B3Ca4N6Na in Im-3m, no. 229; the study of doping limits (r²SCAN, against HSE06's band edges); n-type doping limit (E_CBM − EF): 0.21 eV; Fermi-level limit for hole doping, measured upward from the top of the valence band: 2.10 eV; max(n-type doping limit below CBM, p-type doping limit above VBM): 2.10 eV
B1 beryllium monoxide; the study of doping limits (r²SCAN, against HSE06's band edges); n-type doping limit (E_CBM − EF): 5.83 eV
Rh2O3(II)-type gallia; the study of doping limits (r²SCAN, against HSE06's band edges); n-type doping limit (E_CBM − EF): -0.45 eV; Fermi-level limit for hole doping, measured upward from the top of the valence band: 1.64 eV
ordered MgSn0.5Ge0.5P2 in I-4, no. 82; the study of doping limits (r²SCAN, against HSE06's band edges); n-type doping limit (E_CBM − EF): 0.40 eV; Fermi-level limit for hole doping, measured upward from the top of the valence band: 0.66 eV; lesser of the p-type doping limit above EV and the n-type doping limit below EC: 0.40 eV
BiLiSr in Pnma, no. 62; the study of doping limits (r²SCAN, against HSE06's band edges); n-type doping limit (E_CBM − EF): -0.253 eV; Fermi-level limit for hole doping, measured upward from the top of the valence band: -0.93 eV
Ba2MoO6Zn in Fm-3m, no. 225; the study of doping limits (r²SCAN, against HSE06's band edges); n-type doping limit (E_CBM − EF): -0.19 eV; Fermi-level limit for hole doping, measured upward from the top of the valence band: 1.65 eV; lesser of the p-type doping limit above EV and the n-type doping limit below EC: -0.19 eV
Ta3SI4Cl3 in P3m1; the study of doping limits (r²SCAN+rVV10, against HSE06's band edges); n-type doping limit (E_CBM − EF): 0.33 eV; Fermi-level limit for hole doping, measured upward from the top of the valence band: 0.20 eV
PRhS in P213, no. 198; the study of doping limits (r²SCAN, against HSE06's band edges); n-type doping limit (E_CBM − EF): -0.25 eV; Fermi-level limit for hole doping, measured upward from the top of the valence band: 0.13 eV; lesser of the p-type doping limit above EV and the n-type doping limit below EC: -0.25 eV
F2Hg3S2 in I213, no. 199; the study of doping limits (r²SCAN+rVV10, against HSE06's band edges); n-type doping limit (E_CBM − EF): 0.19 eV; Fermi-level limit for hole doping, measured upward from the top of the valence band: 1.51 eV; max(n-type doping limit below CBM, p-type doping limit above VBM): 1.51 eV
Cd3SSe2 in Cmc21, no. 36; the study of doping limits (r²SCAN+rVV10, against HSE06's band edges); n-type doping limit (E_CBM − EF): -0.83 eV; Fermi-level limit for hole doping, measured upward from the top of the valence band: -0.17 eV; max(n-type doping limit below CBM, p-type doping limit above VBM): -0.17 eV
chalcopyrite cadmium tin diphosphide in I-42d, no. 122; the study of doping limits (r²SCAN, against HSE06's band edges); n-type doping limit (E_CBM − EF): -0.38 eV; Fermi-level limit for hole doping, measured upward from the top of the valence band: 0.15 eV
AgCdGaTe3 in Cm; the study of doping limits (r²SCAN, against HSE06's band edges); n-type doping limit (E_CBM − EF): 0.04 eV; Fermi-level limit for hole doping, measured upward from the top of the valence band: -0.07 eV
CuIn2PS2 in I-4m2, no. 119; the study of doping limits (r²SCAN, against HSE06's band edges); n-type doping limit (E_CBM − EF): -0.41 eV; Fermi-level limit for hole doping, measured upward from the top of the valence band: 0.44 eV; lesser of the p-type doping limit above EV and the n-type doping limit below EC: -0.41 eV
O9Te2V2 in Fdd2, no. 43; the study of doping limits (r²SCAN, against HSE06's band edges); n-type doping limit (E_CBM − EF): 0.37 eV
Cu2SnTe4Tl2 in Fmm2, no. 42; the study of doping limits (r²SCAN, against HSE06's band edges); n-type doping limit (E_CBM − EF): 0.22 eV; Fermi-level limit for hole doping, measured upward from the top of the valence band: 0.37 eV
CdAu4Ge2S7 in Cc; the study of doping limits (r²SCAN, against HSE06's band edges); n-type doping limit (E_CBM − EF): 1.10 eV